the ordered Cd$_{0.6}$Hg$_{0.4}$S$_{0.4}$Te$_{0.6}$(11$\bar{2}$0) surface (space group R3m) (film thickness 8.8 Å) was studied in r2SCAN+D3(BJ), where its theoretical band gap equals 1.4 eV.

the Rh$_4$NiSi$_2$(10$\bar{1}$1) surface (space group R$\bar{3}$m) (film thickness 10.3 Å) was studied in vdW-DF-C09, where its theoretical band gap equals 0.0 eV.

the NbPdSi(110) surface (space group Pnma) (film thickness 9.7 Å) was studied in HSE06, where its theoretical band gap equals 0.0 eV.

Within LDA, the Y$_3$AlSe$_2$(001) surface (space group Immm) (film thickness 12.7 Å) is found to have a theoretical band gap of 0.0 eV.

Within HSE06, the Y$_2$Zr$_2$O$_7$(010) surface (space group C2/m) (film thickness 9.4 Å) is found to have a theoretical band gap of 5.1 eV.

the α-GaBr$_2$(001) surface (film thickness 10.0 Å) was studied in HSE06, where its theoretical band gap equals 4.2 eV.

Within r2SCAN+SOC, Cs2GeF2Cl4 (space group I4/mmm) is found to have a theoretical band gap of 3.8 eV.

The (111) surface of Ni8N (space group Fm-3m) (16.4 Å film) was studied in HSE06, where its theoretical band gap equals 0.0 eV.

ordered Mg$_{0.8}$Zn$_{0.2}$S$_{0.8}$Te$_{0.1}$Se$_{0.1}$ (space group Cm) was studied in HSE06, where its theoretical band gap equals 2.6 eV.

The (11-20) surface of RbKZn2P2 (space group P-3m1) (10.1 Å film) was studied in r2SCAN+rVV10, where its theoretical band gap equals 1.6 eV.

Within BEEF-vdW, Pt6Ga8Ge (space group R-3) is found to have a theoretical band gap of 0.0 eV.

Within HSE06, the (110) surface of Sc5IrNi4 (space group P4/mmm) (8.8 Å film) is found to have a theoretical band gap of 0.0 eV.